DFT results

- Cd3Hg5Te8 [Cm], Bi substituting for Te (site 6 of 8), 1 in 16: DFT-r2SCAN energy of substitution 1.39 eV
- ZB InAs, Hf_In center, substituted fraction x = 1/27: DFT-r2SCAN (remark: doubtful) energy of substitution 0.19 eV